formula & space group & system & method & remark & defect formation enthalpy ΔHf [eV] \\
\hline
TiMoMn4 & F-43m & neutral Ti-on-Mo antisite, 24-atom cell, from the pure elements & DFT (r2SCAN) & - & -0.72 \\
YSc3C2S2 & P3m1 & neutral C-on-S antisite (next to 3 Sc and 3 Y), 32-atom cell, from the pure elements & DFT (r2SCAN) & - & 6.51 \\
Al3Ga4P3As4 & R3m & neutral As vacancy defect (VAs) (site 3 of 4), 42-atom supercell, elemental reference states & DFT-LDA & doubtful: it includes the strain energy of another functional's geometry & 3.84 \\
Hf2ZrSn2Se10 & P-3m1 & neutral Se-on-Sn antisite, 45-atom cell, from the pure elements & r2SCAN+rVV10 & doubtful: it includes the strain energy of another functional's geometry & 1.93 \\
CuRh3 & P-6m2 & neutral Rh vacancy defect (VRh) (next to 3 Cu and 9 Rh), Cu-rich environment, 36 atoms per supercell & PET-OMat-S (machine-learned potential) & - & 1.64 \\
CdYb2S4 & I41/amd & neutral Cd vacancy defect (VCd), 28-atom supercell, elemental reference states & r2SCAN+D4 & doubtful: it includes the strain energy of another functional's geometry & 4.20 \\
Bi8Zn3La4 & Fmm2 & neutral La-on-Zn antisite (LaZn) (site 1 of 2), 30-atom supercell, elemental reference states & DFT (PBEsol) & doubtful & 0.75 \\
Sn3Sb4 & P-43m & neutral Sb-on-Sn antisite, 28-atom cell, Sb-rich & DFT (PBEsol) & - & 0.54 \\
YHfGe & P4/nmm & neutral Y-on-Hf antisite, 24-atom cell, from the pure elements & hybrid DFT (HSE06) & doubtful: it includes the strain energy of another functional's geometry & 0.45 \\
SrRhGe3 & I4mm & neutral Ge vacancy (4-fold site), 25-atom cell, from the pure elements & DFT (PBEsol) & - & 1.98 \\
Zn4S2SeTe & Pmm2 & neutral Se vacancy defect (VSe), 32-atom supercell, elemental reference states & hybrid DFT (HSE06) & doubtful: it includes the strain energy of another functional's geometry & 3.48 \\
Pd2SbTe3 & P-3 & neutral Te-on-Pd antisite (TePd) (next to 2 Sb and 4 Te), 36-atom supercell, elemental reference states & DFT (r2SCAN) & - & 1.64 \\
VCuAg2Te4 & P-42m & neutral Cu-on-Ag antisite (Cu_Ag), 32-atom supercell, elemental reference states & DFT (r2SCAN) & - & -0.17 \\
Ni5ZrSi & P4/mmm & neutral interstitial Si (Si_i), 28-atom supercell, elemental reference states & DFT (r2SCAN) & - & -0.48 \\
RuMgSi4 & Fmmm & neutral Si-on-Ru antisite (SiRu), 24-atom supercell, elemental reference states & DFT (PBEsol) & doubtful: it relaxed to a cell whose proportions differ from the given one's by over 8% & 5.06 \\
Al5Ga2Ag & C2/m & neutral Ga vacancy defect (VGa), 32-atom supercell, elemental reference states & optB86b-vdW & doubtful: it includes the strain energy of another functional's geometry & 0.41 \\
VNCl4 & P-1 & neutral N interstitial, 36-atom cell, from the pure elements & r2SCAN+D3(BJ) & - & 0.24 \\
Cu3Y2Si & Fmmm & neutral Si vacancy defect (VSi), 36-atom supercell, elemental reference states & DFT (PBEsol) & - & 2.40 \\
Pt3V2 & I4/mmm & neutral interstitial C (C_i), Pt-rich environment, 25 atoms per supercell & PET-OMat-S (machine-learned potential) & - & 0.83 \\
YCo2P2 & P-3m1 & neutral P vacancy, 30-atom cell, from the pure elements & rMS-RPBEl & doubtful: it includes the strain energy of another functional's geometry & 4.20 \\
Zn8Co4Hf & C2/m & neutral Co-on-Zn antisite (CoZn) (12-fold site), 26-atom supercell, elemental reference states & SevenNet-l3i5 (machine-learned potential) & - & -0.16 \\
L21 AlCo2Nb & - & neutral Nb-on-Co antisite (NbCo), 32-atom supercell, elemental reference states & DFT (r2SCAN) & - & 2.56 \\
MoW3Si2C6 & P3m1 & neutral Si vacancy defect (VSi) (site 1 of 2), 48-atom supercell, elemental reference states & PET-OMat-S (machine-learned potential) & - & 4.14 \\
PtHf2Si2 & P4/mbm & neutral Pt vacancy defect (VPt), 40-atom supercell, elemental reference states & DFT (r2SCAN) & - & 3.52 \\
Ag2Pd9Nb & P4/mmm & neutral Ag-on-Pd antisite (AgPd) (site 2 of 4), 24-atom supercell, elemental reference states & hybrid DFT (HSE06) & doubtful: it includes the strain energy of another functional's geometry & -0.15 \\
CsRbAgSb & P21/m & neutral Ag interstitial, 32-atom cell, from the pure elements & hybrid DFT (HSE06) & doubtful: it includes the strain energy of another functional's geometry & 2.16 \\
Ag3PdSc4 & P4/mmm & neutral Ag-on-Sc antisite (AgSc) (8-fold site), 32-atom supercell, elemental reference states & MS-B86bl & doubtful: it includes the strain energy of another functional's geometry & 0.82 \\
InB4Sb5 & Cm & neutral B vacancy defect (VB) (site 1 of 2), 30-atom supercell, elemental reference states & hybrid DFT (HSE06) & doubtful: it includes the strain energy of another functional's geometry & -0.07 \\
AlGa2InAs4 & I-4 & neutral Ga-on-Al antisite (GaAl), 32-atom supercell, elemental reference states & optB88-vdW & doubtful: it includes the strain energy of another functional's geometry & 0.50 \\
TiZr2GeO8 & C222 & neutral Zr vacancy defect (VZr), 48-atom supercell, elemental reference states & DFT-LDA & doubtful: it includes the strain energy of another functional's geometry & 16.43 \\
Ac3O4I & P4/mmm & neutral interstitial O (O_i), 32-atom supercell, elemental reference states & r2SCAN+D3(BJ) & - & 0.36 \\
RuTiBa2O6 & I4/mmm & neutral interstitial O (O_i), 30-atom supercell, elemental reference states & BLYP & doubtful: it includes the strain energy of another functional's geometry & 2.85 \\